Computed values

hafnon (HfSiO4), antisite Si on the Hf sublattice paired with antisite Si on the Hf sublattice, lowest-energy configuration for each charge state
functional: DFT-HSE06
remark: it may have changed its form; not checked against measurements
transition level above the valence band top at -2% biaxial strain in the (001) plane (0/-2): 4.401 eV